Computed values

When a surface O atom (bonded to Si, and to Si of the adsorbate; 0.1 Å above the adsorbate-free surface's top heavy atom) beside the adsorbed product of the step O-H* + SiMe3(OEt) → O-SiMe2(OEt)* + CH4 on (101) surface of α-cristobalite SiO2 with a single-silanol density of 4.9 nm⁻² (coverage 0.61 per nm²) is calculated with r2SCAN+rVV10 (remark: the product may have lower forms), the bond length O-Si is 1.60 Å and the bond length O-Si (to the adsorbate) is 1.62 Å.